{"compound": "GaAu2Ti", "space_group": "No. 123", "method": "HSE", "theoretical Eg [eV]": 0.00}
{"compound": "Sn8Pd7", "space_group": "No. 10", "method": "N12", "theoretical Eg [eV]": 0.00}